Calculated properties

Task: estimate the PBEsol result for hydrogen incorporated on the oxygen sublattice (HO) (4-fold site) in TaBiBa2O6 in No. 12 (1 in every 18 substituted).
Answer: total spin magnetic moment of the cell 1 Bohr magnetons and highest spin moment of any atom 0.154 Bohr magnetons